With HISS, we obtain for a vanadium dopant on a W site in Nb4W2C5 [#5] (with 16.7% vanadium) a density of states N(E) averaged over approximately EF ± 0.4 eV of 0.302 states/eV per atom.
With DFT (r2SCAN), we obtain for BiSbWO6 [#8] (remark: doubtful: it includes the strain energy of another functional's geometry) a heat of formation of -1.79 eV/atom.